DFT results

hexagonal CdK$_{6}$Te$_{4}$ [No. 186] was studied in r2SCAN+rVV10, where its vibrational free energy (50 K) equals 15 meV/atom, its vibrational free energy (100 K) equals 7 meV/atom, its vibrational free energy (200 K) equals -25 meV/atom, its vibrational free energy (298 K) equals -69 meV/atom, its vibrational free energy (600 K) equals -249 meV/atom and its vibrational free energy (1000 K) equals -548 meV/atom. Within r2SCAN+U, orthorhombic FeMnCa$_{2}$O$_{5}$ [No. 62] is found to have a vibrational free energy (50 K) of 62 meV/atom, a vibrational free energy (100 K) of 60 meV/atom, a vibrational free energy (200 K) of 51 meV/atom, a vibrational free energy (298 K) of 35 meV/atom, a vibrational free energy (600 K) of -54 meV/atom and a vibrational free energy (1000 K) of -227 meV/atom. hexagonal Ga$_{4}$BaO$_{7}$ [No. 176] was studied in DFT (r2SCAN), where its vibrational free energy (50 K) equals 67 meV/atom, its vibrational free energy (100 K) equals 65 meV/atom, its vibrational free energy (200 K) equals 56 meV/atom, its vibrational free energy (298 K) equals 39 meV/atom, its vibrational free energy (600 K) equals -47 meV/atom and its vibrational free energy (1000 K) equals -217 meV/atom. Within r2SCAN+U, rhombohedral IrMn$_{2}$Ba$_{3}$O$_{9}$ [No. 166] is found to have a vibrational free energy (50 K) of 57 meV/atom, a vibrational free energy (100 K) of 55 meV/atom, a vibrational free energy (200 K) of 44 meV/atom, a vibrational free energy (298 K) of 24 meV/atom, a vibrational free energy (600 K) of -74 meV/atom and a vibrational free energy (1000 K) of -260 meV/atom. Within DFT (r2SCAN), Li2BeCl4 [Pnma] is found to have a vibrational free energy (50 K) of 43 meV/atom, a vibrational free energy (100 K) of 41 meV/atom, a vibrational free energy (200 K) of 26 meV/atom, a vibrational free energy (298 K) of 1 meV/atom, a vibrational free energy (600 K) of -115 meV/atom and a vibrational free energy (1000 K) of -326 meV/atom. monoclinic Zr$_{2}$Se$_{3}$S$_{3}$ [No. 6] was studied in r2SCAN+rVV10, where its vibrational free energy (50 K) equals 36 meV/atom, its vibrational free energy (100 K) equals 33 meV/atom, its vibrational free energy (200 K) equals 16 meV/atom, its vibrational free energy (298 K) equals -11 meV/atom, its vibrational free energy (600 K) equals -135 meV/atom and its vibrational free energy (1000 K) equals -360 meV/atom. monoclinic InPt [No. 12] was studied in DFT (r2SCAN), where its vibrational free energy (50 K) equals 19 meV/atom, its vibrational free energy (100 K) equals 12 meV/atom, its vibrational free energy (200 K) equals -16 meV/atom, its vibrational free energy (298 K) equals -55 meV/atom, its vibrational free energy (600 K) equals -221 meV/atom and its vibrational free energy (1000 K) equals -502 meV/atom. Within r2SCAN+U, triclinic KMnCl$_{3}$·2H$_{2}$O [No. 2] is found to have a vibrational free energy (50 K) of 135 meV/atom, a vibrational free energy (100 K) of 132 meV/atom, a vibrational free energy (200 K) of 118 meV/atom, a vibrational free energy (298 K) of 96 meV/atom, a vibrational free energy (600 K) of -3 meV/atom and a vibrational free energy (1000 K) of -184 meV/atom. Within r2SCAN+rVV10, monoclinic Pb$_{2}$TlCl$_{5}$ [No. 14] is found to have a vibrational free energy (50 K) of 18 meV/atom, a vibrational free energy (100 K) of 9 meV/atom, a vibrational free energy (200 K) of -22 meV/atom, a vibrational free energy (298 K) of -65 meV/atom, a vibrational free energy (600 K) of -241 meV/atom and a vibrational free energy (1000 K) of -534 meV/atom. Within r2SCAN+rVV10, orthorhombic MgCaSrAsP [No. 36] is found to have a vibrational free energy (50 K) of 33 meV/atom, a vibrational free energy (100 K) of 30 meV/atom, a vibrational free energy (200 K) of 12 meV/atom, a vibrational free energy (298 K) of -16 meV/atom, a vibrational free energy (600 K) of -145 meV/atom and a vibrational free energy (1000 K) of -375 meV/atom. Within r2SCAN+U, monoclinic MnBaP$_{2}$O$_{7}$ [No. 14] is found to have a vibrational free energy (50 K) of 86 meV/atom, a vibrational free energy (100 K) of 84 meV/atom, a vibrational free energy (200 K) of 74 meV/atom, a vibrational free energy (298 K) of 57 meV/atom, a vibrational free energy (600 K) of -26 meV/atom and a vibrational free energy (1000 K) of -189 meV/atom. Within r2SCAN+U, tetragonal Mn$_{3}$O$_{2}$F$_{4}$ [No. 136] is found to have a vibrational free energy (50 K) of 57 meV/atom, a vibrational free energy (100 K) of 56 meV/atom, a vibrational free energy (200 K) of 46 meV/atom, a vibrational free energy (298 K) of 28 meV/atom, a vibrational free energy (600 K) of -65 meV/atom and a vibrational free energy (1000 K) of -246 meV/atom. Within DFT (r2SCAN), monoclinic IrPdSr$_{2}$O$_{6}$ [No. 12] is found to have a vibrational free energy (50 K) of 59 meV/atom, a vibrational free energy (100 K) of 57 meV/atom, a vibrational free energy (200 K) of 46 meV/atom, a vibrational free energy (298 K) of 26 meV/atom, a vibrational free energy (600 K) of -71 meV/atom and a vibrational free energy (1000 K) of -255 meV/atom. Y5Ge4 [Cmce] was studied in DFT (r2SCAN), where its vibrational free energy (50 K) equals 25 meV/atom, its vibrational free energy (100 K) equals 20 meV/atom, its vibrational free energy (200 K) equals -1 meV/atom, its vibrational free energy (298 K) equals -34 meV/atom, its vibrational free energy (600 K) equals -180 meV/atom and its vibrational free energy (1000 K) equals -433 meV/atom. Within DFT (r2SCAN), rhombohedral PdCa$_{4}$O$_{6}$ [No. 167] is found to have a vibrational free energy (50 K) of 59 meV/atom, a vibrational free energy (100 K) of 58 meV/atom, a vibrational free energy (200 K) of 49 meV/atom, a vibrational free energy (298 K) of 32 meV/atom, a vibrational free energy (600 K) of -56 meV/atom and a vibrational free energy (1000 K) of -231 meV/atom. Within r2SCAN+rVV10, GeAsSe [Pnna] is found to have a vibrational free energy (50 K) of 30 meV/atom, a vibrational free energy (100 K) of 25 meV/atom, a vibrational free energy (200 K) of 4 meV/atom, a vibrational free energy (298 K) of -28 meV/atom, a vibrational free energy (600 K) of -170 meV/atom and a vibrational free energy (1000 K) of -416 meV/atom.